DFT results

TPSSh predicts that C10H10O4S2 (space group P-1) has a calculated smallest direct gap of 3.914 eV.